First-principles data

Calculations on CsHgBiBr3Cl3 (space group P1) (on the lattice of RbHgBiBr3Cl3) with r2SCAN0 yield a computed band gap of 4.60 eV.

Calculations on orthorhombic C4 In1 Sc1 Zr2 (space group Cmmm) (at the lattice parameters of ScInZr2N4) with r²SCAN yield a computed band gap of 0.00 eV.

Calculations on Ag4TiS4 (space group I-42m) with HSE06 yield a computed band gap of 2.30 eV.

Calculations on cubic Cd1 H6 Ir1 K1 (space group F-43m) with HSE06 yield a computed band gap of 4.55 eV.

Calculations on monoclinic O11 P4 Pd2 S1 (space group P2) with r²SCAN yield a computed band gap of 2.04 eV.

With optB88-vdW, we obtain for Pb3SnS4 (space group P4/mmm) a computed band gap of 0.00 eV.

With HSE06, we obtain for SrMgCu2Hg2 (space group P-3m1) a computed band gap of 0.00 eV.

With PBEsol, we obtain for trigonal Cu1 Ir1 Ni1 (space group P3m1) a computed band gap of 0.00 eV.

Calculations on HfSe (space group P-6m2) (on the lattice of TiSe) with PBEsol+SOC yield a computed band gap of 0.00 eV.

With HISS, we obtain for Cu2SnS3 (space group Cc) (at 9 GPa) a computed band gap of 1.58 eV.

Calculations on trigonal C2 Hf1 N1 Zr2 (space group P-3m1) with vdW-DF-cx yield a computed band gap of 0.00 eV.

With HSE03, we obtain for Al3BN2P2 (space group Cm) (on the lattice of Al3BN2As2) a computed band gap of 1.03 eV.

With HSE06, we obtain for rhombohedral Ba1 Cu2 Si1 (space group R-3m) a computed band gap of 0.00 eV.

Calculations on Al2InGa2As5 (space group Cm) with HISS yield a computed band gap of 2.03 eV.

Calculations on cubic Al1 Au1 Hf1 (space group F-43m) with HSE06 yield a computed band gap of 1.05 eV.

With vdW-DF-cx, we obtain for Hf2WB2 (space group P4/mbm) (on the lattice of Ta2WB2) a computed band gap of 0.00 eV.